1. amorphous SiO₂ with a surface fluorine density of 4.1 nm⁻², N atom (bonded to 2 H and C, and to Si of the surface) of intact adsorbed BuNH2, surface coverage 0.69 nm⁻²: PBEsol ΔSCF on r2SCAN+rVV10 geometries (remark: its lab check passed, but had no case like this; one small patch, and a learned potential made the glass; the surface is metastable, as it has a lower form) E_B(N 1s) (adsorbate-free surface E_vac = 0, calibrated to one experimental line) 407.23 eV